crystal, symmetry, method, result
Nb₃Co₄B₇, Cmcm, r²SCAN, imaginary part of the interband dielectric function at 3 eV 15; imaginary part of the interband dielectric function at 5 eV 12
CrMnAs, P4/nmm, r²SCAN + spin-orbit coupling, magnetocrystalline anisotropy K 0.80 MJ/m³; MAE 0.12 meV per magnetic atom
ZrPd₂In₂, Pmmn, r²SCAN, average Zr Bader charge 1.67 e; average Pd Bader charge -1.11 e; average In Bader charge 0.27 e
YCuO₃, Pbcm, r²SCAN, second-order elastic constant C44 67.3 GPa; second-order elastic constant C55 43.5 GPa; second-order elastic constant C66 81.9 GPa
Sr₄InSi₃, Pmm2, r²SCAN, bare intraband plasma frequency ħω_p 2.19 eV; minimum unscreened ħω_p over polarizations 0.40 eV; lowest plasmon excitation energy 11.70 eV; solar-weighted absorptance of an optically thick sample 60 %; luminous transmittance of a 10 nm thick film 32 %; width of the photon-energy range with hyperbolic dispersion 0.18 eV
NbPtB, Cmcm, r²SCAN, DOS(EF) (with SOC) 0.40 per eV per atom; spin-orbit-corrected cohesive energy E_coh 6.66 eV per atom
Na₃MgIn₃I₈, R-3m, r²SCAN+rVV10, volume per atom 38 Å³ per atom
KCu₃F₈, C2/m, r²SCAN, average Bader volume of K 17.0 Å³; average Bader volume of Cu 9.0 Å³; average Bader volume of F 13.2 Å³
AuInS₂, Pccm, r²SCAN+rVV10, conduction-band effective mass 0.33 m0
Ra2Mg(BO3)2, R-3m, r²SCAN, formation energy relative to the convex hull 0.0 meV per atom; cohesive energy 6.03 eV per atom; ρ 6.78 g/cm3; SOC-corrected formation energy -2.928 eV per atom
full-Heusler Co2ZrGa, Fm-3m, r²SCAN, N_3d(EF) of Co in states/(eV·Co atom) 0.25; N_4d(EF) of Zr in states/(eV·Zr atom) 0.22; N_4s(EF) of Ga in states/(eV·Ga atom) 0.009; N_4p(EF) of Ga in states/(eV·Ga atom) 0.17
K₂TlAgBr₄, Cmcm, r²SCAN+rVV10, occupied Ag 4d band centre relative to the VBM -2.00 eV; per-atom electron population of the occupied Br(4p) states 5.6; occupied Br 4p band centre relative to the VBM -1.28 eV